DFT results

formula & space group & system & method & remark & result \\
\hline
zinc-blende GaAs & F-43m & interstitial Li, charge +1, atom: As with 4 Ga at 2.48 to 2.50 Å and 1 Li at 2.50 Å, 2.5 Å from the defect & HSE06 ΔSCF on r2SCAN geometries & such values missed their lab check; one k-point can split like atoms by about 0.3 eV & binding-energy shift of the As 3d photoemission peak from its position in the defect-free material 0.35 eV \\
CuAu-I ordered InGaAs₂ & - & arsenic monovacancy (VAs), In and Ga in alternate (001) planes (the real alloy is mostly random), charge +1, atom: As with 2 Ga at 2.41 to 2.50 Å and 2 In at 2.64 to 2.67 Å, 4.0 Å from the defect & r2SCAN ΔSCF & such values missed their lab check; one k-point can split like atoms by about 0.3 eV & binding-energy shift of the As 3d photoemission peak from its position in the defect-free material 0.39 eV; initial-state term of ΔE_B(As 3d) (defective minus perfect crystal) 0.40 eV; ΔE_B(As 3d) due to final-state effects (vs. the pristine host) -0.01 eV \\
pseudomorphic In0.5Al0.5As on In0.5Ga0.5As(001) & - & mean line of the regular As atoms inside the In0.5Al0.5As in a stack & PBEsol ΔSCF on HSE06 geometries & one small model of the interface; the alloy is an ordered stand-in; includes this model's interface dipole & As 3d XPS peak shift toward higher binding energy from the average position inside the In₀.₅Ga₀.₅As -0.04 eV \\
α-quartz SiO₂ & - & germanium–arsenic defect pair (GeSi–AsSi), charge +1, atom: As with 4 O at 1.68 Å, part of the defect & HSE06 ΔSCF on r2SCAN geometries & such values missed their lab check & As 3d core-level shift with respect to As_Si in the +1 charge state -0.14 eV \\
Al₂O₃ on the As-terminated In₀.₅Ga₀.₅As(001) surface & - & As atom (bonded to 1 H at 1.52 Å, 1 Ga at 2.49 Å, 1 Al at 2.57 Å and 1 In at 2.79 Å; 1.0 Å into the In0.5Ga0.5As from the interface) in a stack & PBEsol ΔSCF on HSE06 geometries & atoms' shifts narrowly missed their lab check; one small model of the interface; the alloy is an ordered stand-in & As 3d XPS peak shift toward higher binding energy from the average position inside the In₀.₅Ga₀.₅As 0.62 eV; As 3d XPS shift (initial-state part, referenced to the average peak position inside the In₀.₅Ga₀.₅As) 0.30 eV; final-state contribution to the As 3d core-level shift relative to the mean line inside the In₀.₅Ga₀.₅As 0.32 eV \\
HfO₂ film on the GaAs(110) substrate & - & As atom (bonded to 3 Ga at 2.47 to 2.48 Å and 1 Hf at 3.28 Å; 0.7 Å into the GaAs from the interface) in a stack & HSE06 ΔSCF & atoms' shifts narrowly missed their lab check; one small model of the interface & As 3d XPS peak shift toward higher binding energy from the average position inside the GaAs -0.41 eV \\
diamond cubic Si & Fd3̄m & silicon–arsenic defect pair (Siᵢ–As_Si), charge +1, atom: As with 5 Si at 2.36 to 3.00 Å, part of the defect & r2SCAN ΔSCF & such values missed their lab check; one k-point can split like atoms by about 0.3 eV & As 3d core-level shift with respect to As_Si in the +1 charge state -0.61 eV; As 3d BE shift due to initial-state effects, relative to the As-on-Si defect at q = +1 -0.41 eV; final-state contribution to the As 3d core-level shift relative to As on the Si site in charge state +1 -0.20 eV \\
wurtzite GaN & - & vacancy–arsenic defect pair (VN–AsN), charge +3, atom: As with 4 Ga at 2.24 to 2.32 Å, part of the defect & r2SCAN ΔSCF & such values missed their lab check & As 3d core-level shift with respect to As_Ga in the +2 charge state -3.61 eV; As 3d BE shift due to initial-state effects, relative to the As-on-Ga defect at q = +2 -3.52 eV; final-state contribution to the As 3d core-level shift relative to As on the Ga site in charge state +2 -0.09 eV \\
wurtzite AlN & P6₃mc & arsenic replacing nitrogen (AsN), charge 0, atom: As with 4 Al at 2.23 to 2.27 Å, part of the defect & HSE06 ΔSCF on r2SCAN geometries & such values missed their lab check & As 3d core-level shift with respect to As_Al in the +2 charge state -6.33 eV \\
Al₂O₃ on the As-terminated GaAs(001) surface & - & As atom (bonded to 1 Al at 2.41 Å and 2 Ga at 2.42 to 2.43 Å; 0.7 Å into the GaAs from the interface) in a stack & PBEsol ΔSCF on HSE06 geometries & atoms' shifts narrowly missed their lab check; one small model of the interface & As 3d XPS peak shift toward higher binding energy from the average position inside the GaAs -0.54 eV; As 3d XPS shift (initial-state part, referenced to the average peak position inside the GaAs) -0.67 eV; final-state contribution to the As 3d core-level shift relative to the mean line inside the GaAs 0.13 eV \\
α-Al₂O₃ & R3̄c & arsenic replacing aluminum (AsAl), charge -2, atom: As with 3 O at 2.00 Å, part of the defect & PBEsol ΔSCF on r2SCAN geometries & such values missed their lab check & As 3d core-level shift with respect to As_Al in the +2 charge state -5.92 eV \\